AlIn3SbAs3 (R3m, no. 160), neutral point defect As(In), 32-atom simulation cell, with respect to the elemental phases
functional: PET-MAD-S 1.6 (machine-learned potential)
formation energy: 1.8 eV

CoNiSi4 (P4/mmm, no. 123), neutral point defect Va(Ni), 24-atom simulation cell, with respect to the elemental phases
functional: GGA-PBEsol
formation energy: 2.7 eV

PbCdTe2 (R-3m, no. 166), neutral point defect Va(Cd), 28-atom simulation cell, with respect to the elemental phases
functional: PET-OMAD-S (machine-learned potential)
formation energy: 1.3 eV

4H-germanium (P63/mmc, no. 194), neutral point defect H(i), 32-atom simulation cell, with respect to the elemental phases
functional: GGA-PBE
remark: doubtful
formation energy: 1.2 eV

Sn4Se5S3 (Cm, no. 8), neutral point defect Se(Sn) (next to 3 S and 3 Se), 24-atom simulation cell, with respect to the elemental phases
functional: PET-OMAD-S+D3(BJ) (machine-learned potential)
formation energy: 1.7 eV

In2NAs (R3m), neutral In vacancy (3-fold site), under -2% of biaxial strain in the (0001) plane (on the ordered crystal's own axes), 28-atom cell, from the pure elements
functional: GGA-PBE
formation energy: 1.9 eV

Ti3V2Si3 (P63/mcm), neutral Ti-on-V antisite, 32-atom cell, from the pure elements
functional: r²SCAN
formation energy: 0.0 eV

IrPtAl2 (P4/mmm, no. 123), neutral point defect Al(Pt), 32-atom simulation cell, with respect to the elemental phases
functional: PET-OMat-S (machine-learned potential)
formation energy: 1.7 eV

CdZnS2 (P-4m2, no. 115), neutral point defect Cd(Zn), 32-atom simulation cell, with respect to the elemental phases
functional: r²SCAN
formation energy: 0.4 eV

WRe2 (P-3m1, no. 164), neutral point defect W(Re) (next to 9 Re and 3 W), supercell size: 24 atoms, chemical potential limit: W-rich
functional: SevenNet-l3i5 (machine-learned potential)
formation energy: 0.2 eV

Au3Cu (Pm-3m), neutral Cu vacancy, 32-atom cell, Au-rich
functional: PBE+D4
remark: doubtful: it includes the strain energy of another functional's geometry
formation energy: 0.6 eV

LiBeIrCu (F-43m), neutral Li-on-Be antisite, 32-atom cell, from the pure elements
functional: SevenNet-l3i5 (machine-learned potential)
formation energy: 1.2 eV

HfTiN (Cmmm, no. 65), neutral point defect Va(N) (next to 2 Hf and 4 Ti), 24-atom simulation cell, with respect to the elemental phases
functional: GGA-PBEsol
formation energy: 4.4 eV

TaWMo2P4 (Cm, no. 8), neutral point defect Va(P) (next to 3 Mo and 3 W), 24-atom simulation cell, with respect to the elemental phases
functional: MACE-MPA-0 (machine-learned potential)
formation energy: 2.6 eV

PbSnSSe (R3m, no. 160), neutral point defect H(i), 28-atom simulation cell, with respect to the elemental phases
functional: DFT-LDA
remark: doubtful: it includes the strain energy of another functional's geometry
formation energy: 0.5 eV

Ti4Si3Ge (P2/m, no. 10), neutral point defect Va(Ti) (site 1 of 2), 32-atom simulation cell, with respect to the elemental phases
functional: r²SCAN
formation energy: 1.8 eV

η-carbide-type Zr4Pd2O, neutral point defect Va(O), 28-atom simulation cell, with respect to the elemental phases
functional: GGA-PBEsol
formation energy: 6.1 eV

In2Al2As3Sb (R3m, no. 160), neutral point defect In(Sb), 32-atom simulation cell, with respect to the elemental phases
functional: GGA-PBE
remark: doubtful: it includes the strain energy of another functional's geometry
formation energy: 0.7 eV

normal spinel magnesium gallate, neutral point defect H(i), 28-atom simulation cell, with respect to the elemental phases
functional: GGA-PBEsol
remark: doubtful: it includes the strain energy of another functional's geometry
formation energy: 2.9 eV

Li2ClI (R-3m, no. 166), neutral point defect I(Cl), 28-atom simulation cell, with respect to the elemental phases
functional: RPBE
remark: doubtful: it includes the strain energy of another functional's geometry
formation energy: 1.3 eV

W2Ta3 (Fmmm, no. 69), neutral point defect Ta(W), supercell size: 35 atoms, chemical potential limit: Ta-rich
functional: r²SCAN
formation energy: -0.1 eV

SnSiGe2 (Pmm2, no. 25), neutral point defect Si(Ge) (next to 2 Ge and 2 Si), 32-atom simulation cell, with respect to the elemental phases
functional: GGA-PBE
remark: doubtful: it includes the strain energy of another functional's geometry
formation energy: 0.0 eV

In2GaAs2Sb (P3m1), neutral In vacancy (next to 3 As and 1 Sb), 24-atom cell, from the pure elements
functional: revPBE
remark: doubtful: it includes the strain energy of another functional's geometry
formation energy: 1.8 eV

GeSi2N4 (Pm), neutral Ge vacancy (site 1 of 2), 42-atom cell, from the pure elements
functional: GGA-PBEsol
formation energy: 9.4 eV

BaPbZr2O6 (Amm2, no. 38), neutral point defect Ba(i), 30-atom simulation cell, with respect to the elemental phases
functional: GGA-PBE
remark: doubtful: it includes the strain energy of another functional's geometry
formation energy: 2.7 eV

GaAl2PAs2 (P3m1, no. 156), neutral point defect Va(As) (next to 4 Al), 24-atom simulation cell, with respect to the elemental phases
functional: r²SCAN
remark: doubtful: it includes the strain energy of another functional's geometry
formation energy: 4.3 eV

Ga2AlAs3 (P3m1, no. 156), neutral point defect Va(As) (next to 4 Ga), 24-atom simulation cell, with respect to the elemental phases
functional: PBE+D3
remark: doubtful: it includes the strain energy of another functional's geometry
formation energy: 2.9 eV

Sc2In2GaN5 (Cm, no. 8), neutral point defect N(i), 30-atom simulation cell, with respect to the elemental phases
functional: GGA-PBE
remark: doubtful: it includes the strain energy of another functional's geometry
formation energy: 3.1 eV

MoTaS4 (P-6m2, no. 187), neutral point defect Va(S) (next to 3 Ta), 24-atom simulation cell, with respect to the elemental phases
functional: r²SCAN+rVV10
remark: doubtful: it includes the strain energy of another functional's geometry
formation energy: 3.0 eV

lautite (CuAsS), neutral point defect Va(S), 24-atom simulation cell, with respect to the elemental phases
functional: r²SCAN
formation energy: 2.0 eV

Mg2GaAl3O8 (P1, no. 1), neutral point defect Va(O) (site 7 of 8), 28-atom simulation cell, with respect to the elemental phases
functional: GGA-PBEsol
remark: doubtful: it relaxed to a cell whose proportions differ from the given one's by over 8%
formation energy: 4.2 eV

Ba3Sr (Fm-3m, no. 225), neutral point defect Va(Sr), supercell size: 32 atoms, chemical potential limit: Ba-rich
functional: GGA-PBE
remark: doubtful: it includes the strain energy of another functional's geometry
formation energy: 2.2 eV